## GaAl2N2P [P21], +3% uniaxial strain along [100], other dimensions held
PBE results
electron effective mass m*: 0.22 m₀

## K2ZrWS6 [P4/mmm]
r2SCAN results
DOS within ~0.2 eV of EF: 0.347 states/eV per atom

## HfZrSnS₆ (hafnium zirconium tin sulfide) [P3m1], under 6 GPa
PBE results
calculated bandgap energy: 0.00 eV

## AlGaNP [P3m1], under biaxial strain of -2% in the (0001) plane
LDA results
relative change in the (0001) interplanar spacing: 1.387 %

## LiWO3 [R-3c]
r2SCAN+D3(BJ) results
DOS within ~0.2 eV of EF: 0.272 states/eV per atom
arithmetic mean of the Voigt and Reuss shear moduli: 101.0 GPa
VRH Young's modulus: 252.0 GPa
C11: 298.6 GPa
C12: 61.08 GPa
C13: 126.1 GPa

## Bi₄GeSe₈Sn [C2/m]
GFN1-xTB (tight binding) results
B0: 53 GPa

## Ga3As2N [Cc]
PBEsol results
crystal density: 5.703 g/cc
average nearest-neighbor distance: 2.129 Å
a: 6.428 Å
lattice parameter b: 11.21 Å
lattice parameter c: 6.356 Å
β (conventional cell): 108.4 degrees

## PbAl₂SnO₆ (lead aluminum tin oxide) [I4̄2m]
revPBE+D3(BJ) results
electron effective mass m*: 0.71 m₀